Calculated properties

r²SCAN gives Ag2SiS3 (space group P2_1/c, #14) (species: Ag2S S, start: crystal) an energy to give off solid Ag2S of 0.16 eV per formula unit of Ag₂S, a first-step weight loss due to Ag2S release of 72.9 %, an energy change ΔE on losing sulfur as a solid of 0.53 eV per S atom and a mass fraction released as S in the first step of 9.4 %.